First-principles data

## amorphous Ga-Zn oxide (Ga:Zn = 1:1), O atom (bonded to 2 Ga and 2 Zn; 2.81 Å from the defect) at interstitial H (charge +1; as a hydroxyl; nearest metals Zn at 2.3 Å, Zn at 2.3 Å, Ga at 2.4 Å, Zn at 2.5 Å and Ga at 3.0 Å)
r²SCAN results
remark: such values missed their lab check; a learned potential made the glass
oxygen-17 quadrupolar coupling C_Q: 3.81 MHz
quadrupolar asymmetry: 0.18

## non-crystalline Ga-Zn oxide of metal composition Ga:Zn = 1:2, O atom (bonded to 1 Ga and 3 Zn; 3.75 Å from the defect) at an O vacancy holding one H (charge -1; as H on metal; the missing O was bonded to 1 Ga and 3 Zn; nearest metals Ga at 1.7 Å, Zn at 1.9 Å, Zn at 2.1 Å, Zn at 2.3 Å and Ga at 3.5 Å)
LAK on r2SCAN geometries results
remark: such values missed their lab check; a learned potential made the glass; metals trap two of the electrons, and in HSE06 such forms are almost never as stable as charge +1
oxygen-17 quadrupolar coupling C_Q: -2.03 MHz

## amorphous In-Zn oxide (In:Zn = 1:2), O atom (neighbours Zn at 1.87 Å (which has 4 O), Zn at 2.05 Å (4 O), In at 2.12 Å (6 O), In at 2.13 Å (6 O); 3.88 Å from the defect) at an O vacancy holding one H (charge +1; as H on metal; the missing O was bonded to 5 Zn; nearest metals Zn at 1.9 Å, Zn at 2.0 Å, Zn at 2.1 Å, Zn at 2.4 Å and Zn at 2.5 Å)
LAK on r2SCAN geometries results
remark: such values missed their lab check; a learned potential made the glass
oxygen-17 quadrupolar coupling C_Q: -1.18 MHz
quadrupolar asymmetry: 0.45

## non-crystalline In-Zn oxide of metal composition In:Zn = 1:5, O atom (bonded to 2 In and 2 Zn; 3.90 Å from the defect) at interstitial H (charge +1; as a hydroxyl; nearest metals Zn at 2.4 Å, Zn at 2.4 Å, Zn at 2.5 Å, In at 2.7 Å and Zn at 2.7 Å)
LAK on r2SCAN geometries results
remark: such values missed their lab check; a learned potential made the glass
oxygen-17 quadrupolar coupling C_Q: 4.47 MHz

## non-crystalline Ga-Zn oxide of metal composition Ga:Zn = 5:1, O atom (bonded to 3 Ga at 1.84 to 1.98 Å), quenched structure 5, no defects
r²SCAN results
remark: such values missed their lab check; a learned potential made the glass; the sign means little, as η is near 1
oxygen-17 quadrupolar coupling C_Q: 4.49 MHz
quadrupolar asymmetry: 0.90

## non-crystalline In-Ga oxide of metal composition In:Ga = 1:1, O atom (bonded to 1 In and 2 Ga; 2.53 Å from the defect) at an O vacancy holding one H (charge +1; as H on metal; the missing O was bonded to 1 In and 2 Ga; nearest metals Ga at 1.9 Å, In at 2.2 Å, Ga at 2.4 Å, Ga at 2.9 Å and Ga at 3.5 Å)
LAK on r2SCAN geometries results
remark: such values missed their lab check; a learned potential made the glass
oxygen-17 quadrupolar coupling C_Q: 5.95 MHz

## amorphous oxide with a metal composition of In:Ga:Zn = 3:2:1, O atom (bonded to 1 In, 2 Ga and 1 Zn at 1.93 to 2.16 Å), quenched structure 8, no defects
HSE06 on r2SCAN geometries results
remark: such values missed their lab check; a learned potential made the glass
oxygen-17 quadrupolar coupling C_Q: 1.12 MHz

## amorphous oxide with a metal composition of In:Ga:Zn = 2:1:1, O atom (bonded to 2 In and 1 Ga; 3.18 Å from the defect) at an O vacancy with one H 3.7 Å away (charge -1; as H on metal; the missing O was bonded to 1 In, 1 Ga and 1 Zn; the metals nearest to the vacant site are In at 2.2 Å, In at 2.6 Å, Ga at 3.3 Å, Zn at 3.6 Å and Ga at 3.8 Å)
HSE06 on r2SCAN geometries results
remark: such values missed their lab check; a learned potential made the glass; it may ionize in a larger cell; metals trap two of the electrons, and in HSE06 such forms are almost never as stable as charge +1; includes a lasting rearrangement of the glass
oxygen-17 quadrupolar coupling C_Q: 4.79 MHz